Computed values

Crystal	Space group	System	Theory	Result
FRhSe	P3m1	at T = 600 K	r2SCAN+rVV10	lattice thermal conductivity 8.6 W/(m K); isotopically pure lattice thermal conductivity 8.6 W/(m K); lattice thermal conductivity in 100 nm grains 6.6 W/(m K); lattice thermal diffusivity 3.4 mm²/s; isochoric heat capacity 2.51 MJ/(m³ K); heat capacity weighted anharmonic linewidth percent of frequency 3.1
spiroffite-type Co2O8Te3	-	at T = 300 K	r2SCAN+U	lattice thermal conductivity 2.6 W/(m K); isotopically pure lattice thermal conductivity 2.6 W/(m K); lattice thermal conductivity in 100 nm grains 2.0 W/(m K); lattice thermal diffusivity 1.2 mm²/s; isochoric heat capacity 2.21 MJ/(m³ K); heat capacity weighted anharmonic linewidth percent of frequency 2.8
SbO(AsO4)	C2/c	at 300 K	r²SCAN	lattice thermal conductivity (a) 7.8 W/(m K); lattice thermal conductivity (b) 7.6 W/(m K); lattice thermal conductivity (c) 12 W/(m K)
NiTaO4	P2/c	at 300 K	r2SCAN+U	lattice thermal conductivity (a) 8.3 W/(m K); lattice thermal conductivity (b) 6.7 W/(m K); lattice thermal conductivity (c) 8.2 W/(m K)